crystal & space group & system & method & mean outward relaxation of the nearest neighbours around the defect [Å] & largest displacement of a host atom [Å] \\
\hline
In$_{7}$As$_{6}$Sb & I$\bar{4}$m2 & neutral $\mathrm{As_{In}}$ (site 4 of 4), simulation box of 28 atoms & DFT (r2SCAN) & -0.021 & 0.057 \\